- Sc5Pt4Sn (space group P4/mmm), +2.4% uniaxial strain along [100]: PBEsol (remark: doubtful: the k-mesh, or the interpolation on it, may be too coarse) E_strained − E_unstrained 0.537 meV per atom, σ_uniaxial (tensile > 0) 0.665 GPa